Q: What does MACE-MPA-0 (machine-learned potential) give for IrCuAl2 in P6_3mc, hexagonal (remark: without LO-TO splitting)?
A: The ω_max(Γ) is 368 cm-1.

Task: estimate the SG4 result for Ga3AlP3Sb in R3m, rhombohedral.
Answer: atomic volume 22.0 Å^3/atom

Q: What does SevenNet-0+D3(BJ) (machine-learned potential) give for BaHfAs2O8 in C2/m, monoclinic?
A: The Hill-averaged shear modulus GH is 30.03 GPa, the Hill Young's modulus EH is 74.31 GPa, the Poisson's ratio νH in the Hill approximation is 0.237, the longitudinal wave velocity of the polycrystalline aggregate is 4.119 km s⁻¹, the speed of sound (shear waves, polycrystal) is 2.417 km s⁻¹ and the θD from the mean sound velocity is 316.7 K.

Q: What does DFT-PBEsol give for Pt2IBr3 in P1, triclinic?
A: The atomic volume is 28.8 Å^3/atom.

Task: estimate the PET-OMat-S (machine-learned potential) result for HfMo2Si6 in C222.
Answer: Hill-averaged shear modulus GH 121.5 GPa, Hill Young's modulus EH 297.0 GPa, Poisson's ratio νH in the Hill approximation 0.222, longitudinal wave velocity of the polycrystalline aggregate 6.998 km s⁻¹, speed of sound (shear waves, polycrystal) 4.182 km s⁻¹ and θD from the mean sound velocity 567.5 K

Task: estimate the DFT (LDA) result for AlTe in P6_3/mmc, hexagonal (remark: doubtful: it includes the strain energy of another functional's geometry).
Answer: structural energy difference relative to the R3m form 203.7 meV per atom

Task: estimate the r2SCAN+D3(BJ)+SOC result for HfGeO4 in I41/a (+2.4% uniaxial strain along [100]).
Answer: calculated minimum direct band gap 4.964 eV

Task: estimate the DFT (r2SCAN) result for Pt5Mg in P4/mmm.
Answer: volumetric mass density 18.06 g/cc, mean nearest-neighbour (NN) spacing 2.769 Å, cell parameter a 2.784 Å, unit cell dimension c 11.86 Å and average of the 12 shortest interatomic distances from the Mg site 2.765 Å

Q: What does hybrid DFT (HSE06) give for ZrRuAuZn in Pmmm, orthorhombic (on the lattice of ZrRuRhZn)?
A: The calculated VBM–CBM gap is 0.00 eV.

Q: What does hybrid DFT (HSE06) give for TaCoNiCu in Pmmm, orthorhombic (on the lattice of TaRuNiCu) (remark: doubtful)?
A: The lowest zone-center optical phonon frequency (negative if imaginary) is 78.20 cm-1.

Q: What does hybrid DFT (HSE06) give for RuAl2 in Fm-3m, cubic?
A: The DOS within ~0.2 eV of EF is 0.351 states/eV per atom and the average Fermi velocity is 9.255 10⁵ m/s.

Q: What does HSE06+D3 give for CO2 in P4_2/mnm, tetragonal (at 4 GPa) (remark: doubtful: two programs disagree under rVV10)?
A: The calculated minimum direct band gap is 9.255 eV.